DFT results

When the reaction O-H* + Si(OMe)4 → O-Si(OMe)3* + MeOH (first ligand exchange) on amorphous SiO2 with 4.1 OH/nm² (1.45 nm² supercell) is calculated with rev-vdW-DF2//r²SCAN+rVV10 (remark: r2SCAN+rVV10 missed its lab check on barriers; a higher saddle may lie on the way; one patch of a glass that a learned potential made), the activation barrier from the adsorbed state is 1.32 eV, the transition state energy with respect to the isolated reactants is 0.09 eV and the ΔE‡_rev (adsorbed products) is 0.83 eV.
When the reaction GeH3Cl(g) → GeH3* + Cl* (dissociative adsorption) at the two atoms of one dimer (bare Si and bare Si) on otherwise saturated H/Si(001)-(2×1) surface (cell area 2.36 nm²) is calculated with r²SCAN+rVV10 (remark: this method missed its lab check on barriers), the Ea (from the adsorbed state) is 0.12 eV, the ETS relative to the separated reactants is -0.43 eV and the activation barrier for the reverse reaction is 2.44 eV.
When the reaction O-H* + Zr(NMe2)4 → O-Zr(NMe2)3* + HNMe2 (first ligand exchange) on hydroxylated monoclinic HfO2(-111), with 2.3 terminal OH and 2.3 bridging OH per nm² (1.31 nm² cell) is calculated with RPBE//r²SCAN+rVV10 (remark: r2SCAN+rVV10 missed its lab check on barriers), the activation barrier from the adsorbed state is 0.05 eV, the transition state energy with respect to the isolated reactants is 0.89 eV and the ΔE‡_rev (adsorbed products) is 0.49 eV.
When the reaction N-H* + HfCl4 → N-HfCl3* + HCl on β-Si3N4(0001) with mixed OH/NH termination (6.0 and 6.0 groups per nm², respectively) (surface cell area 1.50 nm²) is calculated with HSE06-D3(BJ)//r²SCAN+rVV10 (remark: r2SCAN+rVV10 missed its lab check on barriers; a higher saddle may lie on the way; a lower path may exist; includes a surface proton's move; other bonds change too; the slab has a lower form), the Ea from the adsorbed state is 2.68 eV.
We ran HSE06-D3(BJ)//r²SCAN+rVV10 on the reaction Br* + H* → HBr(g) (recombinative desorption) at two neighbouring rebonded atoms at a step's foot (Si-Br and Ge-H) on otherwise clean silicon (001) surface with (2×1) terraces separated by rebonded SB steps (4.73 nm² supercell) (remark: r2SCAN+rVV10 missed its lab check on barriers; a structure isn't fully relaxed; no saddle was found; the steps were kept buckled, though a level form with spins is lower in some methods) and found that its activation barrier is 2.68 eV.